The (110) face of monoclinic SrAsH [No. 11] (d_slab = 9.5 Å) was studied in BEEF-vdW, where its ionization potential (IP) equals 3.86 eV.
The (010) face of rhombohedral Pb2Cd2SnSe5 [No. 166] (d_slab = 8.4 Å) was studied in PBEsol, where its ionization potential (IP) equals 4.59 eV.